{"compound": "Li4PbCrO6", "space_group": "C2", "method": "r²SCAN", "cell volume per atom [Å³/atom]": 9.8}
{"compound": "C5H3AgO3", "space_group": "P21/c", "method": "r2SCAN+rVV10", "hole density-of-states effective mass [m_0]": 4.9, "effective density of states for holes at room temperature [per cm³]": 2.7e+20, "valence-band separation E_v1 − E_v2 [eV]": 0.00}
{"compound": "Sc2ZrAuN", "space_group": "P4/mmm", "method": "r²SCAN", "EFG tensor eigenvalue V_zz for Sc [×10²¹ V/m²]": -6.67, "EFG asymmetry (Sc)": 0.28, "Sc quadrupolar coupling magnitude [MHz]": 35.5, "highest nuclear quadrupole resonance frequency of scandium [MHz]": 7.54, "EFG tensor eigenvalue V_zz for Zr [×10²¹ V/m²]": -14.1, "EFG asymmetry (Zr)": 0.00}
{"compound": "MnNi2RhN", "space_group": "P4/mmm", "method": "r²SCAN", "mean atoms-in-molecules (AIM) charge on Mn [e]": 1.08, "mean atoms-in-molecules (AIM) charge on Ni [e]": 0.43, "mean atoms-in-molecules (AIM) charge on Rh [e]": -0.58, "mean atoms-in-molecules (AIM) charge on N [e]": -1.35}